Computed values

When Mg2CuInS4 in I-42m, tetragonal is calculated with PBEsol (remark: without LO-TO splitting), the ω_max(Γ) is 352 cm^-1.